## nickel monoaluminide [Pm$\bar{3}$m, #221], ledge along [010] on the (100) surface terminated by the Al layer, stepped (301) surface, 8.6 Å terraces separated by unreconstructed monolayer-high steps, edge termination favored by PBEsol at the middle of the chemical potential range, least coordinated site Al with 8 neighbors, 0.5 Al atoms per period short of the bulk-plus-terrace count, evaluated for the Ni atom having 10 neighbors in a 2.98 Å radius
PBEsol results
outward displacement from the bulk site (normal to the vicinal surface): -0.13 Å
mean change in its bond lengths from the bulk: -2.5 %
centre of its occupied d states (relative to the Fermi level): -2.13 eV

## C substituting for Si at the (111) twin boundary in MnP-type NiSi, one solute atom per 1.14 nm²
r2SCAN results
remark: not checked against measurements; the cut leaves faces that lie above the crystal's plain ones
Rice-Wang change in the work of separation per solute atom (negative if embrittling) (solute left where the cleavage finds it): 0.03 eV
change in the work of separation per area (solute left where the cleavage finds it): 0.00 J/m²
free-surface segregation energy from a substitutional site in bulk NiSi (negative if bound) (solute left where the cleavage finds it): -1.12 eV

## α-antimony tritelluride, $\mathrm{La_{Sb}}$
DD-RSH-CAM results
distance from the La atom to its nearest neighbour, Te (charge 0): 3.18 Å
displacement of the La atom from the lattice site (charge 0): 0.02 Å

## Ti(HCl)(NH$_2$)/TiN(100) with mixed N/Ti termination
rev-vdW-DF2 results
remark: some starts fell apart, so it may be short-lived
longest N-H bond length within the adsorbate: 1.03 Å

## gaseous GeMe3(SiCl3), name: trimethyl(trichlorosilyl)germane
ωB97M-V//ωB97X-D3(BJ) results
change in the cation's energy on relaxing from the neutral's geometry: -0.82 eV

## amorphous SiO$_2$ with a methylated surface, used as a model of SiOCH, having 2.8 Si-CH$_3$ and 1.4 OH per square nanometer, reaction O-H* + Ru(EtCp)(dmpd) → O-Ru(EtCp)* + Hdmpd (Ru(EtCp)(dmpd) = (2,4-dimethylpentadienyl)(ethylcyclopentadienyl)ruthenium) at a full inhibitor layer of acetic acid (bound by AcOH + OH* → C2H3O2* + H2O; 0.7 per nm²), in-plane cell area 1.45 nm², pressure of the gas 10 Pa
transition-state theory on rev-vdW-DF2//r2SCAN+rVV10 results
remark: not checked against measurements; one patch of a glass that a learned potential made; the slab may have a lower form; the top may be a constrained point on the way into the layer; with estimated vibrations
log10 of the net rate per site in s⁻¹, ignoring competing reactions (150 °C): -16.2
log10 of the net rate per site in s⁻¹, ignoring competing reactions (250 °C): -12.2
log10 of the net rate per site in s⁻¹, ignoring competing reactions (350 °C): -10.0

## gas-phase reaction W(OMe)5 → WH(OMe)4 + HCHO
ωB97M-V//PBE0-D3(BJ) results
remark: not checked against measurements
reaction enthalpy at 298 K: 193.1 kJ/mol
Gibbs energy of reaction at 298 K and 1 bar: 145 kJ/mol
Gibbs energy of reaction at 500 K and 1 bar: 111 kJ/mol
Gibbs energy of reaction at 700 K and 1 bar: 77 kJ/mol

## gas-phase dissociative ionization e⁻ + Ti(MeCp)Br3 → Ti(MeCp)Br2⁺ + Br + 2 e⁻
ωB97M-V//ωB97X-D3(BJ) results
remark: not checked against measurements
thermochemical threshold energy at 0 K: 10.39 eV